Calculated properties

Ta<sub>4</sub>Rh<sub>3</sub>Pd<sub>9</sub> in #187 by r2SCAN -> worst-axis ρ<sub>0λ</sub> 47.6 ×10⁻¹⁶ Ω m²
La<sub>2</sub>Mg<sub>16</sub>Ru in #160 by r2SCAN -> worst-axis ρ<sub>0λ</sub> 33.0 ×10⁻¹⁶ Ω m²
Mg4In7Sn in P-1 by r2SCAN -> worst-axis ρ<sub>0λ</sub> 13.1 ×10⁻¹⁶ Ω m²
Cr5Si3 in I4/mcm by r2SCAN -> worst-axis ρ<sub>0λ</sub> 56.5 ×10⁻¹⁶ Ω m²
Ti<sub>3</sub>CoAu in #63 by r2SCAN -> worst-axis ρ<sub>0λ</sub> 32.0 ×10⁻¹⁶ Ω m², degree of spin polarization of the current 0.0 %
Mg<sub>2</sub>Ni<sub>7</sub> in #12 by r2SCAN -> worst-axis ρ<sub>0λ</sub> 11.5 ×10⁻¹⁶ Ω m², degree of spin polarization of the current 31 %
Ca<sub>3</sub>Zn<sub>2</sub>In<sub>9</sub> in #71 by r2SCAN -> worst-axis ρ<sub>0λ</sub> 22.5 ×10⁻¹⁶ Ω m²
ScIrGa4 in Cmcm by r2SCAN -> worst-axis ρ<sub>0λ</sub> 27.1 ×10⁻¹⁶ Ω m²